Simulation summary

Hf2MoPd in #225, (110) surface, 6.9 Å thick film; DFT-HSE06; density of states within about 0.2 eV of the Fermi level 0.598 states/eV per atom